Task: estimate the WC result for HfTaC2 (R-3m).
Answer: density of states within about 0.4 eV of the Fermi level 0.247 states/eV per atom

Task: estimate the GGA-PBEsol result for an orthorhombic Ta$_2$CuAl(110) slab (Pmmm) (9.2 Å slab).
Answer: work function 4.69 eV

Q: What does r²SCAN give for a $\mathrm{Mn_{W}}$ center in δ-WN (P$\bar{6}$m2) (on 1 of 18 sublattice sites)?
A: The density of states within about 0.4 eV of the Fermi level is 0.451 states/eV per atom, the spin polarisation near the Fermi level is -4.49 %, the net spin moment of the cell is 3.799 μB and the largest spin moment on one atom is 3.646 μB.

Task: estimate the HSE06@PBE result for P substituting for O (site 3 of 8) in Y2TaNbO8 (P1) (1 in 16) (remark: doubtful).
Answer: theoretical widest gap near the Fermi level 1.373 eV

Task: estimate the GGA-PBEsol result for a neutral $\mathrm{V_{Al}}$ center in rhombohedral Sc$_2$GaAlO$_6$ (R3) (40-atom host supercell).
Answer: net spin moment of the cell 2.998 μB and largest spin moment on one atom 0.397 μB

Q: What does r²SCAN give for a rhombohedral NaTaN$_2$(11$\bar{2}$0) slab (R$\bar{3}$m) (6.2 Å slab)?
A: The electron affinity is 2.16 eV.

Task: estimate the GGA-PBE result for a (0001) film of Rb3Bi (about 12 Å thick, with K for the outermost Rb).
Answer: mean distance to the nearest neighbour 3.798 Å, height between the outermost atoms 9.368 Å and distance from a replaced site to the nearest atom of the rest of the film 3.822 Å

Task: estimate the SevenNet-l3i5 (machine-learned potential) result for monoclinic LaYNb$_2$O$_8$ (P2).
Answer: bulk modulus 134 GPa

Q: What does GGA-PBEsol give for a $\mathrm{Br_{Te}}$ center (3-fold site) in a sheet of Bi$_2$Te$_3$ (Br doping level: 8.33%) (remark: doubtful)?
A: The work function is 4.23 eV.

Q: What does MACE-MPA-0 (machine-learned potential) give for kesterite Ag$_2$ZnSiSe$_4$?
A: The lowest optical phonon at the zone centre (negative if imaginary) is 21.80 cm⁻¹.

Task: estimate the revPBE result for the (110) surface of Nb (Im-3m) (4.7 Å film).
Answer: density of states within about 0.2 eV of the Fermi level 1.398 states/eV per atom

Task: estimate the GGA-PBE result for the (010) surface of ScNbSi2 (Pmc21) (10.4 Å film).
Answer: surface energy 1.90 J/m²